Computed values

[DFT-r2SCAN] HfRuTi2 (Immm, #71): elastic constant (C44) = 83.9 GPa, elastic constant (C55) = 78.8 GPa, elastic constant (C66) = 65.2 GPa
[DFT-r2SCAN] Ca2Cu3ZnAl4 (P-4m2): elastic constant (C11) = 126 GPa, elastic constant (C12) = 35.1 GPa, elastic constant (C13) = 60.9 GPa, elastic constant (C33) = 111 GPa, elastic constant (C44) = 23.1 GPa, elastic constant (C66) = 34.3 GPa
[DFT-r2SCAN] Lu211 (BaLu2CuO5) (Pnma, #62): elastic constant (C44) = 62.0 GPa, elastic constant (C55) = 101 GPa, elastic constant (C66) = 57.1 GPa
[DFT-r2SCAN] Ca2PdAu (P4/mmm): elastic constant (C11) = 91.5 GPa, elastic constant (C12) = 42.0 GPa, elastic constant (C13) = 41.5 GPa, elastic constant (C33) = 87.3 GPa, elastic constant (C44) = 26.0 GPa, elastic constant (C66) = 24.1 GPa
[DFT-r2SCAN] B2CRu2Y2 (C2/m, #12): elastic constant (C46) = 3.1 GPa
[DFT-r2SCAN] MgPtTiZn (F-43m, #216): elastic constant (C11) = 164 GPa, elastic constant (C12) = 118 GPa, elastic constant (C44) = 85.9 GPa
[DFT-r2SCAN] AlLa6Si2 (Immm, #71): elastic constant (C11) = 70.5 GPa, elastic constant (C12) = 24.5 GPa, elastic constant (C13) = 29.1 GPa, elastic constant (C22) = 79.3 GPa, elastic constant (C23) = 26.2 GPa, elastic constant (C33) = 65.0 GPa
[DFT-r2SCAN] CdMg3O4 (Cmmm, #65): elastic constant (C11) = 305 GPa, elastic constant (C12) = 106 GPa, elastic constant (C13) = 72.9 GPa, elastic constant (C22) = 270 GPa, elastic constant (C23) = 101 GPa, elastic constant (C33) = 298 GPa